DFT results

[HSE06] Al4Sb3As (P-43m), interstitial P, an ordered alloy, with the pure elements as reservoirs (remark: a lower state may be missing; not checked against measurements): formation energy with Fermi level in mid gap = 2.16 eV, most stable charge with Fermi level in mid gap = -1 e, formation energy with Fermi level at valence band top (charge +1) = 1.70 eV, formation energy with Fermi level at valence band top (charge -1) = 2.87 eV